rhombohedral ordered ZnSe0.8S0.2 (R3m, no. 160), interstitial H (H_i), under the most favorable growth conditions for the defect / r2SCAN with HSE06 band edges / formation energy (EF = Eg/2): 1.98 eV
3R-AgRhO2, Er dopant on an Ag site, defect formation energy minimized over growth conditions / r2SCAN with HSE06 band edges (remark: further charges may be stable) / formation energy (EF = Eg/2): 5.15 eV